Simulation summary

r²SCAN gives InNaCs₂Br₃Cl₃ (Fmm2, no. 42) an electron effective mass m* of 0.41 mₑ.
PET-OMAD-S (machine-learned potential) gives Sr₄Sb₂O (I4mm, no. 107) a cell volume per atom of 30 Å3/atom.
BEEF-vdW gives In₂Ga₄PSb₅ (P3m1, no. 156) ((112̄0) in-plane biaxial strain of +2.4%) a cell volume per atom of 32 Å3/atom.
r²SCAN predicts that Ta₂ZrHfGe₂ (I4mm, no. 107) ([110] axis strained uniaxially by -0.5%) has a lattice parameter a of 3.854 angstrom, a lattice parameter c of 14.83 angstrom, a calculated density of 11.71 g/cm^3, an average distance from each atom to its closest neighbor of 2.761 angstrom, a minimum first-shell distance around Ge of 2.773 angstrom and a longest Ge bond length in the first coordination shell of 2.803 angstrom.
PET-OMat-S (machine-learned potential) predicts that CuNiRhSc (F4̄3m, no. 216) has a shear modulus (VRH average) of 35.50 GPa, a polycrystalline Young's modulus (Hill) of 98.12 GPa, a second-order elastic constant C11 of 154.3 GPa, a second-order elastic constant C12 of 130.9 GPa, a second-order elastic constant C44 of 71.28 GPa and a Voigt-Reuss-Hill Poisson ratio ν_VRH of 0.382.
PET-OMat-S (machine-learned potential) gives SnCu₅Sb (P4/mmm, no. 123) a cell volume per atom of 16 Å3/atom.
PET-OMAD-S+D3(BJ) (machine-learned potential) predicts that MgHgZn2Se4 (P-4m2) (remark: without LO-TO splitting) has a highest-frequency Γ mode without LO–TO splitting of 326 cm^-1.
PET-MAD-S 1.6 (machine-learned potential) predicts that PdTa₂ (Fmmm, no. 69) has a lowest zone-centre optic mode frequency (negative when imaginary) of 58.22 cm^-1.
HSE gives Li₄Na₂PSb (Pmm2, no. 25) a formation energy per atom of -0.6 eV/atom.
GGA-PBEsol predicts that ScFe₂MoN (P4/mmm, no. 123) (keeping the MoFe₂GaN lattice) has an electronic DOS in a window of about ±0.2 eV centered on the Fermi energy of 1.176 states/eV per atom, a DOS spin polarization near EF of -11.96 % and a maximum site-projected spin moment of 0.176 Bohr magnetons.
HSE predicts that In₂ScLuN₄ (Cmmm, no. 65) has a computed lowest direct bandgap of 1.252 eV.
MACE-MPA-0+D3(BJ) (machine-learned potential) gives Zn₃Mg₂Se₃S₂ (Cm, no. 8) a cell volume per atom of 23 Å3/atom.
PET-OMAD-S (machine-learned potential) predicts that AlIn₂P₃ (Cmc2₁, no. 36) has a cell volume per atom of 24 Å3/atom.
r²SCAN predicts that ZnHfO3 (R3c) (on the lattice of ZnTiO3) (remark: without LO-TO splitting) has a highest-frequency Γ mode without LO–TO splitting of 846 cm^-1.
r²SCAN predicts that scheelite-type MoSrO₄ has a computed band-gap energy of 4.2 eV.
GGA-PBEsol gives Rb₂P₅N (Fmmm, no. 69) (remark: doubtful) a harmonic mean of the directional hole effective masses of 0.330 mₑ.